Computed values

Task: estimate the LDA result for MgSi₂O₅ (Cmcm, no. 63).
Answer: electron effective mass 0.53 electron masses

Q: What does HSE06 give for MgHg₂Zn₃Te₆ (Pmm2, no. 25) (P = 1 GPa)?
A: The electron effective mass is 0.10 electron masses.

Task: estimate the rSCAN result for orthorhombic beryllium silicon nitride ((001) biaxial strain, ε = -1.5%).
Answer: electron effective mass 0.47 electron masses

Q: What does mTASK give for Rb₂Sb₂SSe₃ (P1, no. 1)?
A: The electron effective mass is 0.72 electron masses.

Task: estimate the PBEsol result for ScIn2GaN4 (Cmmm).
Answer: electron effective mass 0.14 electron masses

Task: estimate the LDA result for Ba₂SrO₃ (C2/m, no. 12) (ordered variant in C2) (remark: doubtful).
Answer: electron effective mass 0.47 electron masses

Task: estimate the HSE06+D3(BJ) result for C₈H₈I₄ (P2₁/c, no. 14).
Answer: electron effective mass 1.62 electron masses

Q: What does LDA give for In₂AlN₃ (P3m1, no. 156) (under uniaxial strain of +1.5% in the [0001] direction)?
A: The electron effective mass is 0.08 electron masses.